Computed values

r²SCAN+rVV10 gives Mg and Nb co-doped wurtzite GaN (8.33% and 4.17% of cation sites, respectively) (0 GPa, Ga₄₂Mg₄Nb₂N₄₈ quasirandom supercell, single configuration) a CN_eff(N) of 4.0 and a mean interatomic distance from N to its bonded neighbors of 1.954 angstrom.

r²SCAN+rVV10 predicts that Mg and Hf co-doped wurtzite GaN (16.7% and 16.7% of cation sites, respectively) ((0001) film, biaxial strain ε = +2%, one quasi-random cation arrangement in a Ga₃₂Mg₈Hf₈N₄₈ cell) has a CN_eff(N) of 3.9 and a mean interatomic distance from N to its bonded neighbors of 2.001 angstrom.

r²SCAN+rVV10 predicts that Si-doped rocksalt Al₀.₇₅Sc₀.₂₅N with Si on 18.8% of cation sites and charge-compensating cation vacancies on 6.25% (0 GPa, Al₂₄Sc₁₂Si₉N₄₈ quasirandom supercell, single configuration) has a CN_eff(N) of 4.9 and a mean interatomic distance from N to its bonded neighbors of 2.015 angstrom.

r²SCAN+rVV10 predicts that Ga-substituted Al₀.₆₇Sc₀.₃₃N in the rocksalt structure (Ga cation-site fraction 8.33%) (0 GPa, Al₂₈Sc₁₆Ga₄N₄₈ quasirandom supercell, single configuration) has a CN_eff(N) of 5.8 and a mean interatomic distance from N to its bonded neighbors of 2.101 angstrom.

r²SCAN+rVV10 gives wurtzite Al0.75Sc0.25N with B on 8.33% of the cation sites ((0001) film at -2% biaxial strain, one quasi-random Al32Sc12B4N48 cell) a CN_eff(N) of 3.2 and a mean interatomic distance from N to its bonded neighbors of 1.822 angstrom.

r²SCAN+rVV10 predicts that Zn and Ge co-doped wurtzite AlN (8.33% and 8.33% of cation sites, respectively) (0 GPa, Al₄₀Zn₄Ge₄N₄₈ quasirandom supercell, single configuration) has a CN_eff(N) of 3.9 and a mean interatomic distance from N to its bonded neighbors of 1.893 angstrom.

r²SCAN+rVV10 gives planar-constrained hexagonal h-GaN with 4.17% of the cations replaced by Mg and 4.17% by Si (0 GPa, Ga₄₄Mg₂Si₂N₄₈ quasirandom supercell, single configuration) a CN_eff(N) of 3.6 and a mean interatomic distance from N to its bonded neighbors of 1.936 angstrom.

r²SCAN+rVV10 predicts that layered hexagonal (held flat) AlN with Mg on 8.33% of the cation sites and Ti on 8.33% of the cation sites (clamped to the wurtzite phase's (0001) plane at -3% biaxial strain, one quasi-random Al40Mg4Ti4N48 cell) has a CN_eff(N) of 3.3 and a mean interatomic distance from N to its bonded neighbors of 1.780 angstrom.

r²SCAN+rVV10 gives Mg+Si co-substituted rocksalt AlN (cation-site fractions: 25% Mg, 25% Si) (0 GPa, Al₂₄Mg₁₂Si₁₂N₄₈ quasirandom supercell, single configuration) a CN_eff(N) of 5.6 and a mean interatomic distance from N to its bonded neighbors of 2.006 angstrom.

r²SCAN+rVV10 predicts that wurtzite Al₀.₈₃Sc₀.₁₇N containing 16.7 at.% indium relative to total cations (0 GPa, Al₃₂Sc₈In₈N₄₈ quasirandom supercell, single configuration) has a CN_eff(N) of 3.7 and a mean interatomic distance from N to its bonded neighbors of 1.947 angstrom.

r²SCAN+rVV10 gives wurtzite AlN with Mg on 16.7% of the cation sites and Hf on 16.7% of the cation sites (stress-free, one quasi-random Al32Mg8Hf8N48 cell) a CN_eff(N) of 3.8 and a mean interatomic distance from N to its bonded neighbors of 1.940 angstrom.

r²SCAN+rVV10 gives wurtzite AlN with Mg on 12.5% of the cation sites and Hf on 12.5% of the cation sites (stress-free, one quasi-random Al36Mg6Hf6N48 cell) a CN_eff(N) of 3.8 and a mean interatomic distance from N to its bonded neighbors of 1.925 angstrom.

r²SCAN+rVV10 predicts that planar-constrained hexagonal h-GaN with 25% of the cations replaced by Zn and 25% by Ti (0 GPa, Ga₂₄Zn₁₂Ti₁₂N₄₈ quasirandom supercell, single configuration) has a CN_eff(N) of 4.0 and a mean interatomic distance from N to its bonded neighbors of 1.985 angstrom.

r²SCAN+rVV10 gives Y-doped layered hexagonal Al₀.₇₅Sc₀.₂₅N (8.33% of cation sites, layers held flat) (pinned to the wurtzite polymorph's (0001) surface mesh, biaxial in-plane strain of 0%, cation disorder from a single Al₃₂Sc₁₂Y₄N₄₈ SQS) a CN_eff(N) of 3.4 and a mean interatomic distance from N to its bonded neighbors of 1.908 angstrom.

r²SCAN+rVV10 gives Zn and Ti co-doped wurtzite AlN (16.7% and 16.7% of cation sites, respectively) ((0001) film, biaxial strain ε = -3%, one quasi-random cation arrangement in an Al₃₂Zn₈Ti₈N₄₈ cell) a CN_eff(N) of 3.9 and a mean interatomic distance from N to its bonded neighbors of 1.887 angstrom.

r²SCAN+rVV10 predicts that Ca and Zr co-doped wurtzite GaN (8.33% and 8.33% of cation sites, respectively) ((0001) film, biaxial strain ε = 0%, one quasi-random cation arrangement in a Ga₄₀Ca₄Zr₄N₄₈ cell) has a CN_eff(N) of 3.8 and a mean interatomic distance from N to its bonded neighbors of 1.970 angstrom.

r²SCAN+rVV10 gives sphalerite-type Ga₀.₇₅Sc₀.₂₅N with In occupying 4.17% of the cation sublattice (0 GPa, Ga₃₄Sc₁₂In₂N₄₈ quasirandom supercell, single configuration) a CN_eff(N) of 3.9 and a mean interatomic distance from N to its bonded neighbors of 1.987 angstrom.

r²SCAN+rVV10 predicts that Zn and Mo co-doped wurtzite GaN (6.25% and 2.08% of cation sites, respectively) (0 GPa, Ga₄₄Zn₃MoN₄₈ quasirandom supercell, single configuration) has a CN_eff(N) of 3.9 and a mean interatomic distance from N to its bonded neighbors of 1.946 angstrom.

r²SCAN+rVV10 predicts that the layered hexagonal polymorph of Al₀.₆₇Sc₀.₃₃N (kept unbuckled) containing 2.08% calcium in its cation sublattice and 2.08% oxygen in its anion sublattice (0 GPa, Al₃₁Sc₁₆CaN₄₇O quasirandom supercell, single configuration) has a CN_eff(N) of 4.5, a mean interatomic distance from N to its bonded neighbors of 2.017 angstrom, a CN_eff(O) of 3.6 and a mean interatomic distance from O to its bonded neighbors of 2.014 angstrom.

r²SCAN+rVV10 gives Gd-substituted Al₀.₈₃Sc₀.₁₇N in the rocksalt structure (Gd cation-site fraction 2.08%) (0 GPa, Al₃₉Sc₈GdN₄₈ quasirandom supercell, single configuration) a CN_eff(N) of 5.8 and a mean interatomic distance from N to its bonded neighbors of 2.066 angstrom.

r²SCAN+rVV10 gives wurtzite Al0.67Sc0.33N with Zn on 6.25% of the cation sites and compensating vacancies on 2.08% of the N sites (stress-free, one quasi-random Al29Sc16Zn3N47 cell) a CN_eff(N) of 3.8 and a mean interatomic distance from N to its bonded neighbors of 1.948 angstrom.

r²SCAN+rVV10 predicts that Gd-substituted Al₀.₇₅Sc₀.₂₅N in the rocksalt structure (Gd cation-site fraction 8.33%) (0 GPa, Al₃₂Sc₁₂Gd₄N₄₈ quasirandom supercell, single configuration) has a CN_eff(N) of 5.5 and a mean interatomic distance from N to its bonded neighbors of 2.106 angstrom.

r²SCAN+rVV10 predicts that zinc blende AlN with Zn on 25% of the cation sites and Ti on 25% of the cation sites (stress-free, one quasi-random Al24Zn12Ti12N48 cell) has a CN_eff(N) of 3.8 and a mean interatomic distance from N to its bonded neighbors of 1.924 angstrom.

r²SCAN+rVV10 predicts that Zn and Sn co-doped wurtzite GaN (4.17% and 4.17% of cation sites, respectively) (0 GPa, Ga₄₄Zn₂Sn₂N₄₈ quasirandom supercell, single configuration) has a CN_eff(N) of 4.0 and a mean interatomic distance from N to its bonded neighbors of 1.952 angstrom.